First-principles data

## NH<sub>2</sub>-functionalized (101) face of α-cristobalite SiO<sub>2</sub> (4.9 groups/nm²), gain peak (mostly the N-C stretch of CH2 bonded to C and N) in the infrared difference spectrum (after less before, reacting groups only, field normal to the surface, 20 cm-1 line width) of the step N-H* + Hf(NEtMe)4 → N-Hf(NEtMe)3* + HNEtMe, cell area 1.6 nm²
r²SCAN+rVV10 results
remark: such values missed their lab check in r2SCAN+rVV10; one of several forms of this termination; the product may have lower forms
harm. freq.: 1169 cm⁻¹

## monoclinic HfO<sub>2</sub>, Be<sub>Hf</sub> defect, spin magnetic moments of 0 and 1 μB in charge states 0 and -1, respectively, metastable in charge state 0
r2SCAN results
remark: it has rearranged away from the named sites; the same atoms are lower as another defect; one charge is never the lowest (negative U); from an extrapolated curve; such values missed their lab check
lattice relaxation energy in charge state 0, starting from the relaxed structure of charge state -1: 0.89 eV
lattice relaxation energy in charge state -1, starting from the relaxed structure of charge state 0: 4.05 eV

## SiF4 adsorbed on W(110)
r²SCAN+rVV10//rev-vdW-DF2 results
remark: the same calculation in rev-vdW-DF2 missed its lab check on binding energies
harmonic Gibbs free energy of adsorption at 10 Pa and 200 °C: 0.75 eV
harmonic Gibbs free energy of adsorption at 10 Pa and 300 °C: 0.95 eV
harmonic Gibbs free energy of adsorption at 10 Pa and 400 °C: 1.16 eV

## AlCl3 adsorbed on CH3-terminated Si(111), with one CH3 on each top Si atom, coverage 0.87 per nm², intact
r²SCAN+rVV10 results
remark: not checked against measurements
adsorption energy relative to ½ Al<sub>2</sub>Cl<sub>6</sub>: 0.11 eV